Formula  Space group  Case  Functional  Work function [eV]
(101) tetragonal Ba2ScO4 surface  No. 139  O-terminated, with Ba beneath  r²SCAN  4.5
W3Fe3N  Fd-3m  (100) surface, ending in Fe2N2 over 2 Fe  r²SCAN  4.2
HoHg3  P63/mmc  (10-10) surface, ending in 2 Hg over HoHg  r²SCAN  4.1
(10-13) hexagonal TbPt2Sn surface  No. 194  Sn-terminated, with TbPt2 beneath  r²SCAN  3.9
(100) tetragonal Sc2CoAl8 surface  No. 123  terminated by 5 Al, with Sc2CoAl3 beneath  r²SCAN  4.5
(101) orthorhombic Ba2SrSnO surface  No. 74  terminated by a half layer of Sr, with Ba2O2 beneath  r²SCAN+rVV10  2.4
(101) tetragonal LuCu2O4 surface  No. 88  O-terminated, with LuO beneath  r²SCAN  4.9
(101) tetragonal Mn3Al5 surface  No. 139  Al-terminated, with Mn, Al and Mn beneath  r²SCAN  4.6
(0001) hexagonal Zr4AlC3 surface  No. 194  Al-terminated, with Zr beneath  r²SCAN  4.3
(010) orthorhombic Sc2ZrO surface  No. 65  Sc-terminated, with ZrO beneath  r²SCAN  3.4
V5Si  Cmmm  (110) surface, ending in V over V and V  r²SCAN  3.9
(100) orthorhombic Mg2Au surface  No. 62  Mg-terminated, with Mg beneath  r²SCAN  3.4
(10-10) hexagonal Y10IrAl3 surface  No. 194  terminated by 2 Y, with Y beneath  r²SCAN  2.7
(100) monoclinic CoPtTe4 surface  No. 10  terminated by 2 Te, with CoPt beneath  r²SCAN+rVV10  5.0
BaAl2Si2  Cmcm  (001) surface, ending in Ba over Si  r²SCAN  1.7
Na11Li5Ba14N6  F-43m  (111) surface, ending in Na over 3 Na  r²SCAN  2.7